We ran r2SCAN on the (11-20) surface of RbMgIrCl6 in P312 (9.4 Å film) and found that its ionization potential (IP) is 6.46 eV. We ran HISS+SOC on a freestanding sheet of silver tetrachloroaurate in C2/c, no. 15 (layer count 1) and found that its ionization potential (IP) is 8.40 eV. When the (100) facet of Sn2 Te5 in C2/m, no. 12 (11.7-Å-thick slab) is calculated with TM, the ionization potential (IP) is 4.68 eV. When the (11-20) surface of Mg2Cd3S4Se in R3m (4.1 Å film) is calculated with HSE12s, the ionization potential (IP) is 6.69 eV. We ran mBEEF on the (100) facet of bismuth(III) selenide in P21/m, no. 11 (14.4-Å-thick slab) and found that its ionization potential (IP) is 5.97 eV. We ran HISS on the (110) facet of Al2 S1 Si1 in I-42d, no. 122 (3.9-Å-thick slab) and found that its ionization potential (IP) is 5.75 eV. We ran HSE06 on a freestanding sheet of Re1 Se1 Te1 and found that its ionization potential (IP) is 5.32 eV. We ran GAM on the (010) facet of Cu2 Ge1 S2 Se1 in Imm2, no. 44 (22.4-Å-thick slab) and found that its ionization potential (IP) is 4.64 eV.